r²SCAN+rVV10 predicts that a substrate-free Hf0.5Zr0.5O2 film with a thickness of 12 cation layers, cut parallel to the (010) plane of the polar Pca21 crystal (polar axis c, Hf and Zr in alternate planes, bare) (remark: not checked against measurements; the k-mesh can miss a band edge) has an electron affinity E_vac − EC (bulk EC, avg. of both faces) of 3.05 eV.
one-shot HSE06 on r²SCAN+rVV10 orbitals and geometries predicts that a free-standing (011) film of 16 cation layers cut from monoclinic (P21/c) HfO2 (bare) (remark: not checked against measurements; the k-mesh can miss a band edge) has an electron affinity E_vac − EC (bulk EC, avg. of both faces) of 1.33 eV.
one-shot HSE06 on r²SCAN+rVV10 orbitals and geometries gives an unsupported (211) nanosheet comprising 5 cationic layers of antipolar Pbca-ZrO2 (indexed on a 10.1 × 5.3 × 5.1 Å cell, in-plane lattice relaxed, with areas as cut, bare) (remark: not checked against measurements; the k-mesh can miss a band edge) an electron affinity E_vac − EC (bulk EC, avg. of both faces) of 2.63 eV.
one-shot HSE06 on r²SCAN+rVV10 orbitals and geometries gives a freestanding 6-cation-layer (100) slab cleaved from bulk C2/m β-Ga2O3 (indexed on a 12.2 × 3.0 × 5.8 Å cell, 2×1 cell, with 2 NH3 taken up on each face per 35 Å² cell) (remark: not checked against measurements; some molecules are loosely bound and turn easily; sensitive to the arrangement of H; the k-mesh can miss a band edge) an electron affinity E_vac − EC (bulk EC, avg. of both faces) of 1.92 eV.
r²SCAN+rVV10 gives a free-standing wurtzite (P6_3mc) AlN(11-20) slab with 10 cation layers (with 4 H2O taken up on each face per 27 Å² cell) (remark: not checked against measurements; some molecules are loosely bound and turn easily; sensitive to the arrangement of H; the k-mesh can miss a band edge) an electron affinity E_vac − EC (bulk EC, avg. of both faces) of 2.22 eV.
one-shot HSE06 on r²SCAN+rVV10 orbitals and geometries gives a free-standing (-201) film of 6 cation layers cut from θ (C2/m) Al2O3 (indexed on a 11.8 × 2.9 × 5.6 Å cell, bare) (remark: not checked against measurements; the k-mesh can miss a band edge) an electron affinity E_vac − EC (bulk EC, avg. of both faces) of 2.54 eV.
one-shot HSE06 on r²SCAN+rVV10 orbitals and geometries gives a free-standing (0001) film of 3 cation layers cut from wurtzite (P63mc) GaN (2×2 cell, with 3 × (F⁻ added on the positive face and H⁺ added on the negative face) per 35 Å² cell) (remark: not checked against measurements; sensitive to the arrangement of H; the k-mesh can miss a band edge) a bulk-referenced electron affinity (positive polarization face) of 4.87 eV and an electron affinity E_vac − EC (bulk EC, surface with negative bound polarization charge) of 1.75 eV.
r²SCAN+rVV10 gives a free-standing wurtzite (P6_3mc) ZnO(10-10) slab with 6 cation layers (2×1 cell, with 2 NH3 taken up on each face per 34 Å² cell) (remark: not checked against measurements; sensitive to the arrangement of H; the k-mesh can miss a band edge) an electron affinity E_vac − EC (bulk EC, avg. of both faces) of 3.34 eV.